First-principles data

Formula; System; Method; Remark; Result
initially clean buckled-dimer Si(100)-p(2×2) with 13.5 F atoms added per nm²; one impact of a neutral 25 eV Ar atom, incident along the normal, aimed at a point 0.1 Å from the highest atom, which is F, on a line that passes 0.10 Å from F 1.0 Å above the top and 1.01 Å from Si 0.2 Å below the top, slab at 0 K, depths below the host's highest atom, negative above it; r2SCAN molecular dynamics; "the slab is thin for this impact; one trajectory, not a mean"; "depth of the projectile at t = 1.2 fs -4.20 Å; depth of the projectile at t = 7.1 fs -3.55 Å; depth of the projectile at t = 13.1 fs -2.90 Å; depth of the projectile at t = 19.9 fs -2.27 Å; depth of the projectile at t = 36.5 fs -1.63 Å; depth of the projectile at t = 61.2 fs -1.03 Å"
rearranged form of bare β-Si3N4(0001); one impact of a neutral 25 eV Ar atom, incident along the normal, on a line that passes 0.67 Å from N 0.5 Å below the top and 1.64 Å from Si 0.9 Å below the top, slab at 0 K, depths below the host's highest atom, negative above it; r2SCAN molecular dynamics; one trajectory, not a mean; "depth of the projectile at t = 42 fs 0.21 Å; depth of the projectile at t = 55.1 fs 0.55 Å; depth of the projectile at t = 116.8 fs 0.99 Å; depth of the projectile at t = 167.3 fs -0.04 Å; depth of the projectile at t = 220.2 fs -1.82 Å; depth of the projectile at t = 253.4 fs -3.03 Å"